Compound & Symmetry & Theory & Bulk modulus [GPa] & Shear modulus [GPa] & Young's modulus [GPa] \\
\hline
Tl2AgAlF6 & #225 & r²SCAN & 62 & 10 & 27 \\
vacancy-ordered double perovskite cesium hexaiodoplatinate(IV) & - & r2SCAN+rVV10 & 15 & 8 & 20 \\
Zr2CAs & #194 & r²SCAN & 169 & 106 & 264 \\
PtGaAl & #216 & r²SCAN & 141 & 32 & 90 \\